Within MACE-MPA-0 (machine-learned potential), a (101)-oriented surface of TaPt in P4/mmm (film thickness 9.2 Å) is found to have a surface energy γ of 2.04 J/m^2.
Within r2SCAN+SOC, Pd<sub>6</sub>CuGa in P4/mmm is found to have a DOS near E<sub>F</sub> (about ±0.4 eV) of 0.838 states/eV per atom.
A neutral Ga vacancy (site 1 of 6) in Ga<sub>6</sub>AlN<sub>7</sub> in Cm (28-atom supercell) was studied in r2SCAN0 (remark: doubtful: the moment doesn't fit the electron count, so bands are partly filled on this k-mesh), where its computed maximum bandgap in the neighbourhood of the Fermi energy equals 1.020 eV, its computed energy of the lowest unoccupied state relative to the highest occupied state equals 0.000 eV, its net magnetic moment of the simulation cell (spin only) equals 2 μB and its highest spin moment of any atom equals 0.612 μB.
Ta<sub>3</sub>V<sub>7</sub>Ge<sub>6</sub> in P-62m was studied in HSE06 hybrid DFT, where its DOS near E<sub>F</sub> (about ±0.4 eV) equals 0.403 states/eV per atom.
Within DFT-LDA, a neutral Cs vacancy in CsHSe in P-1 (36-atom supercell) is found to have a computed maximum bandgap in the neighbourhood of the Fermi energy of 2.510 eV and a computed energy of the lowest unoccupied state relative to the highest occupied state of 0.000 eV.
A (10-10)-oriented surface of Sc<sub>6</sub>IrAs<sub>2</sub> in P-62m (film thickness 6.3 Å) was studied in HSE12s, where its computed band gap equals 0.00 eV.
Y substituting for Cr in C40 CrSi2 in P6222 (1 in 9) was studied in DFT (PBEsol) (remark: doubtful: the moment doesn't fit the electron count, so bands are partly filled on this k-mesh), where its net magnetic moment of the simulation cell (spin only) equals 0.777 μB and its highest spin moment of any atom equals 0.146 μB.
Within r2SCAN meta-GGA, FePt<sub>8</sub> in I4/mmm is found to have an enthalpy of formation of -0.17 eV atom⁻¹.
Within rVV10, a neutral S vacancy (site 5 of 5) in W3MoS5Te3 in Pm (24-atom cell) is found to have a net magnetic moment of the simulation cell (spin only) of 0.096 μB and a highest spin moment of any atom of 0.059 μB.
dizinc titanate in Imma was studied in r2SCAN meta-GGA, where its unit-cell edge length a equals 5.892 Å, its unit-cell parameter b equals 5.974 Å and its c-axis length equals 8.631 Å.
Sb incorporated on the Si sublattice (site 2 of 3) in Fe<sub>11</sub>Si<sub>5</sub> in Pm-3m (x_Sb = 10%) was studied in DFT (PBEsol), where its DOS near E<sub>F</sub> (about ±0.4 eV) equals 0.807 states/eV per atom, its DOS spin polarization near E<sub>F</sub> equals 30.90 %, its net magnetic moment of the simulation cell (spin only) equals 25.67 μB and its highest spin moment of any atom equals 2.619 μB.
Within r2SCAN meta-GGA, a (11-20)-oriented surface of La<sub>2</sub>PdCuGe<sub>2</sub> in P-6m2 (film thickness 6.4 Å) is found to have an electron work function of 3.61 eV.